DFT results

## γ-InSe (R3m) with Ge on 6.25% of the In sites (1.1×10²¹ cm⁻³), bulk layered crystal, periodic array of neutral dopants, site beside 3 Se and 1 In (in its layer's upper half, along z), at the undoped r2SCAN+rVV10 lattice, site symmetry 3m
r2SCAN+rVV10 results
remark: not checked against measurements; another form is close in energy, and other methods may prefer it
mean nearest-neighbor distance of Ge: 2.615 Å
shortest nearest-neighbor distance of Ge: 2.546 Å
longest nearest-neighbor distance of Ge: 2.824 Å
displacement of Ge from the lattice site: 0.16 Å
mean nearest-neighbor distance of the replaced atom in the undoped host: 2.680 Å
mean linear lattice strain if the cell were freed: -0.119 %